First-principles data

sapphire (aluminum(III) oxide), Ni atom occupying an Al lattice site (NiAl), charge 0, spin 1/2, about C1 symmetry, nucleus: O with 1 Ni at 1.87 Å and 3 Al at 1.87 to 2.00 Å, 1.87 Å from the atom with the most spin by r2SCAN on HSE06 geometries -> ¹⁷O C_Q -5.65 MHz, site spin magnetisation (Voronoi-cell integration) -0.042 electrons
monoclinic hafnium(IV) oxide in P21/c, defect pair of N in an interstitial position and a Sn atom occupying a Hf lattice site (N_i–Sn_Hf), charge 0, spin 1/2, about C1 symmetry, nucleus: O with 3 Hf at 2.09 to 2.18 Å, 2.59 Å from the atom with the most spin by r2SCAN on HSE06 geometries -> ¹⁷O C_Q 1.50 MHz, site spin magnetisation (Voronoi-cell integration) 0.027 electrons
HfZrO4 in Pc, Mg on Hf's site next to W on Hf's site, polar orthorhombic phase, Hf and Zr in alternate (001) planes, charge -1, spin 1/2, about C1 symmetry, nucleus: O with 1 W at 1.95 Å, 1 Zr at 2.21 Å and 1 Hf at 2.24 Å, 1.95 Å from the atom with the most spin by r2SCAN on HSE06 geometries -> ¹⁷O C_Q 3.64 MHz, site spin magnetisation (Voronoi-cell integration) 0.061 electrons
magnesium monoxide, vanadium atom occupying a Mg lattice site, charge +2, spin 1/2, about D4h symmetry, nucleus: O with 6 Mg at 2.06 to 2.12 Å, 4.68 Å from the atom with the most spin, mean of 8 alike by r2SCAN on HSE06 geometries -> ¹⁷O C_Q -0.18 MHz, site spin magnetisation (Voronoi-cell integration) 0.001 electrons
hafnon (hafnium(IV) silicate), Co atom occupying a Hf lattice site (CoHf), charge 0, spin 5/2, about Cs symmetry, nucleus: O with 1 Si at 1.66 Å and 1 Hf at 2.15 Å, 2.78 Å from the atom with the most spin by r2SCAN on HSE06 geometries -> ¹⁷O C_Q -9.07 MHz, site spin magnetisation (Voronoi-cell integration) 0.567 electrons
sinoite (disilicon dinitride oxide), Mn atom occupying a Si lattice site (MnSi), charge -2, spin 5/2, about C1 symmetry, nucleus: O with 1 Si at 1.56 Å and 1 Mn at 1.92 Å, 1.92 Å from the atom with the most spin by r2SCAN on HSE06 geometries -> ¹⁷O C_Q -2.00 MHz, site spin magnetisation (Voronoi-cell integration) 0.106 electrons
cubic Y2O3 in Ia-3, F on O's site next to N on O's site, charge +1, spin 1/2, about C1 symmetry, nucleus: O with 4 Y at 2.25 to 2.36 Å, 2.99 Å from the atom with the most spin by r2SCAN on HSE06 geometries -> ¹⁷O C_Q -0.68 MHz, site spin magnetisation (Voronoi-cell integration) 0.016 electrons
baddeleyite (zirconium(IV) oxide), defect pair of a missing O atom and a Ta atom occupying a Zr lattice site (VO–TaZr), charge 0, spin 1/2, on the O site with 4 Zr at a mean 2.21 Å, about C1 symmetry, nucleus: O with 4 Zr at 2.11 to 2.34 Å, 3.89 Å from the atom with the most spin by r2SCAN on HSE06 geometries -> ¹⁷O C_Q -1.29 MHz, site spin magnetisation (Voronoi-cell integration) 0.023 electrons
alpha-quartz SiO2 in P3221, Ge on Si's site next to Sn on Si's site, charge -1, spin 1/2, about C1 symmetry, nucleus: O with 1 Si at 1.61 Å and 1 Ge at 1.75 Å, 3.33 Å from the atom with the most spin by r2SCAN on HSE06 geometries (remark: a lower, rearranged state exists) -> ¹⁷O C_Q -6.15 MHz, site spin magnetisation (Voronoi-cell integration) 0.035 electrons
tetragonal strontium titanium trioxide in I4/mcm, Ru atom occupying a Ti lattice site (RuTi), charge +2, spin 1, about C1 symmetry, nucleus: O with 1 Ti at 1.96 Å, 1 Ru at 1.97 Å and 2 Sr at 2.72 to 2.76 Å, 1.97 Å from the atom with the most spin by r2SCAN on HSE06 geometries (remark: some of the distortion may be the host's own) -> ¹⁷O C_Q -4.08 MHz, site spin magnetisation (Voronoi-cell integration) 0.093 electrons
β-gallium sesquioxide in C2/m, defect pair of the O self-interstitial and an In atom occupying a Ga lattice site (O_i–In_Ga), charge -1, spin 1/2, on the Ga site with 6 O at a mean 2.00 Å, about C1 symmetry, nucleus: O with 3 Ga at 1.80 to 1.97 Å, 4.54 Å from the atom with the most spin by r2SCAN on HSE06 geometries (remark: this charge is never the stable one) -> ¹⁷O C_Q 6.20 MHz, site spin magnetisation (Voronoi-cell integration) 0.020 electrons
bixbyite diindium trioxide, Ag atom occupying an In lattice site (AgIn), charge +1, spin 1/2, on the In site with 6 O at a mean 2.18 Å, about Ci symmetry, nucleus: O with 3 In at 2.14 to 2.20 Å and 1 Ag at 2.24 Å, 2.24 Å from the atom with the most spin, mean of 2 alike by r2SCAN on HSE06 geometries -> ¹⁷O C_Q -3.32 MHz, site spin magnetisation (Voronoi-cell integration) 0.246 electrons